{"formula": "gas-phase ion-pair formation e⁻ + IrCp(CO)(OH2) → IrCp(CO)⁻ + H2O⁺ + e⁻", "xc": "ωB97M-V//ωB97X-D3(BJ)", "remark": "not checked against measurements", "thermochemical threshold Eth(0 K) [eV]": 11.79}
{"formula": "gaseous TaCl3(NEtMe)", "case": "name: trichloro(ethylmethylamido)tantalum", "xc": "PBE0-D3(BJ)//ωB97X-D3(BJ)", "remark": "not checked against measurements; a ground state's spin is unsure", "electron affinity (adiabatic) [eV]": 0.98, "vertical photodetachment energy of the anion [eV]": 1.57}
{"formula": "4H-silicon carbide", "case": "F replacing C paired with a C vacancy (F_C–V_C), 4H polytype, charge 0, spin 1/2, on the quasi-cubic site of C and the quasi-cubic site of C, about C1 symmetry, nucleus: F with 2 Si at 1.80 to 1.86 Å, part of the defect, 2.57 Å from the atom with the most spin", "xc": "HSE06", "N↑ − N↓ in the atom's Voronoi cell [electrons]": 0.101, "spin-up minus spin-down s occupation in the atom's PAW sphere [electrons]": 0.012, "p-orbital spin population in the atom's PAW sphere [electrons]": 0.017}
{"formula": "bare W(110)", "case": "reaction HfCp(NMe2)3 → C11H22HfN3* + H* (by C-H scission; HfCp(NMe2)3 = (cyclopentadienyl)tris(dimethylamido)hafnium) at a full inhibitor layer of 1,2,4-triazole (bound by triazole → C2H3N3*; 2.7 per nm²), less one molecule per cell,, 1.48 nm² cell", "xc": "r²SCAN+rVV10", "remark": "not checked against measurements", "ΔE‡ relative to the separated reactants [eV]": -1.83, "activation barrier from the adsorbed state [eV]": 0.62, "shift of the transition-state energy by the inhibitor, inhibited less uninhibited surface, each at its best site [eV]": 1.38, "energy of the adsorbed products relative to the separated reactants [eV]": -3.29}
{"formula": "adlayer of Cp on Si-terminated C54-TiSi2(111)", "case": "A = 1.82 nm²", "xc": "r²SCAN+rVV10//rev-vdW-DF2", "remark": "not checked against measurements", "E_f per adsorbate at 0.6 nm⁻² (average, referenced to CH4(g) and H2(g)) [eV]": 6.18, "E_f per adsorbate at 1.1 nm⁻² (average, referenced to CH4(g) and H2(g)) [eV]": 6.19, "E_f per adsorbate at 2.2 nm⁻² (average, referenced to CH4(g) and H2(g)) [eV]": 6.21, "E_f per adsorbate at 3.3 nm⁻² (average, referenced to CH4(g) and H2(g)) [eV]": 6.39, "E_f per adsorbate at 3.9 nm⁻² (average, referenced to CH4(g) and H2(g)) [eV]": 6.45, "E_f per adsorbate at 4.4 nm⁻² (average, referenced to CH4(g) and H2(g)) [eV]": 6.56}
{"formula": "oxidative addition Ir(acac)(CO) (g) + SiH4 (g) → IrH(SiH3)(acac)(CO) (g)", "case": "acac: acetylacetonate", "xc": "ωB97X-D3(BJ)", "298 K reaction entropy at 1 bar [J/(mol K)]": -139.2, "ΣZPE(products) − ΣZPE(reactants) [kJ/mol]": 9.1}
{"formula": "α-cristobalite SiO2(101) surface with 4.9 single silanol groups per nm²", "case": "C atom (in C4H10AlO; bonded to 3 H and C; one of 2 alike) of the adsorbed product of the step O-H* + AlMe2(OiPr) → O-AlMe(OiPr)* + CH4, surface coverage 0.61 nm⁻²", "xc": "r²SCAN on r²SCAN+rVV10 geometries", "remark": "the product may have lower forms", "Bader charge on C in the ground state [e]": 0.04, "final-state Bader charge of C, including the core-hole charge [e]": -1.11, "number of electrons gained by the adsorbate on core-hole formation from Bader analysis, which overestimates the charge transfer": 0.06}
{"formula": "free pair of neutral hydrogen and indium atoms", "case": "lowest electronic state found, head-on collision, vs. center-of-mass energy", "xc": "scalar-relativistic LDA", "remark": "not checked against measurements", "distance of closest approach at 1 eV [Å]": 1.213, "distance of closest approach at 3 eV [Å]": 1.130, "distance of closest approach at 10 eV [Å]": 0.960, "distance of closest approach at 30 eV [Å]": 0.749, "distance of closest approach at 100 eV [Å]": 0.521, "distance of closest approach at 300 eV [Å]": 0.3523}
{"formula": "gas-phase dissociation YEtCl2⁻ (rearranged) → YEtCl + Cl⁻", "xc": "ωB97M-V//ωB97X-D3(BJ)", "remark": "not checked against measurements", "E_diss at 0 K [eV]": 2.95}
{"formula": "gas-phase reaction Ti(MeCp)(OtBu)3 → Ti(MeCp)(OH)(OtBu)2 + Me2C=CH2", "xc": "transition-state theory on ωB97M-V//PBE0-D3(BJ)", "remark": "not checked against measurements", "lg(k∞/s⁻¹) at T = 200 °C": -11.9, "lg(k∞/s⁻¹) at T = 300 °C": -7.4, "lg(k∞/s⁻¹) at T = 400 °C": -4.3}
{"formula": "polar orthorhombic (Pca21) ZrO2 with In on 6.25% of the cation sites and compensating vacancies on 1.56% of the O sites", "case": "stress-free, one quasi-random Zr30In2O63 cell, uniform polarization reversal with the polar and spacer layers swapping roles", "xc": "r²SCAN+rVV10", "remark": "not checked against measurements", "switching barrier Eb [meV per formula unit]": 35.4, "ΔE between final and initial polarization states, E_final − E_initial, with dopants kept on their original sites [meV per formula unit]": 9.4, "half of the polarisation reversal 2P_s along the c-axis [μC/cm2]": 49.6}
{"formula": "RuO4 on clean NiSi(010) (Pnma setting, b the shortest axis)", "case": "coverage 0.89 × 10¹⁴ cm⁻², molecular state", "xc": "r²SCAN+rVV10", "remark": "not checked against measurements; partly dissociated, with a bond stretched by over 18%; the thin slab distorts; the surface is metastable, as it has a lower form; at best metastable, as a reacted form is lower in r2SCAN+rVV10", "binding energy to the surface (negative if bound) [eV]": -7.81}
{"formula": "low-density amorphous structure of InGaZnO4 at 5.24 grams per cubic centimetre", "case": "Ga atom (bonded to 4 O; 3.05 Å from the defect) at an O vacancy (charge +2; the missing O was bonded to 2 Ga and 1 Zn; nearest metals Zn at 2.8 Å, Ga at 3.0 Å, Ga at 3.1 Å, Ga at 3.1 Å and Zn at 3.1 Å)", "xc": "r2SCAN", "remark": "not checked against measurements; a learned potential made the glass; includes a lasting rearrangement of the glass; without the cell's charged background, about 0.2 eV higher per unit of positive charge; with the core hole its sign may differ", "Ga 1s BE shift (initial state only) vs. mean Ga BE of the defect-free film [eV]": 0.55, "initial-state chemical shift of the Ga 1s XPS binding energy from the same atom's defect-free value [eV]": 0.11}
{"formula": "decomposition of adsorbed CHCHC to adsorbed CHC and adsorbed CH on the Ru(10-11) surface", "xc": "r²SCAN+rVV10//rev-vdW-DF2", "remark": "not checked against measurements", "energy change of the surface reaction, each species adsorbed on its own [eV]": -0.75}
{"formula": "electron-attachment-induced cleavage of vapor-phase CrO2Br2 into neutral CrOBr2 and the atomic oxygen anion", "xc": "PBE0-D3(BJ)//ωB97X-D3(BJ)", "remark": "not checked against measurements; the double hybrid and the other functionals disagree", "thermochemical threshold Eth(0 K) [eV]": 2.23}
{"formula": "F-terminated Si(100)-(2×1), one F per dimer atom", "case": "etch step (*Ge)2SiF2 + HF(g) → (*Ge)SiF3 + *GeH (HF breaking the Si-Ge back bond; once the site has reacted with 1 F2; Ge in place of three of the site's Si neighbours), cell area 1.18 nm²", "xc": "transition-state theory on r²SCAN+rVV10", "remark": "this method missed its lab check on barriers", "log10 of the rate per vacant site in s⁻¹ for barrier crossing from the gas phase, 1 Torr and 25 °C": -10.9, "log10 of the rate per vacant site in s⁻¹ for barrier crossing from the gas phase, 1 Torr and 250 °C": -5.2, "log10 of the rate per vacant site in s⁻¹ for barrier crossing from the gas phase, 1 Torr and 600 °C": -2.1, "log10 of the kinetic constant in s⁻¹ for the adsorbed molecule passing over the barrier at 25 °C": -6.7, "log10 of the kinetic constant in s⁻¹ for the adsorbed molecule passing over the barrier at 250 °C": 1.2, "log10 of the kinetic constant in s⁻¹ for the adsorbed molecule passing over the barrier at 600 °C": 5.4}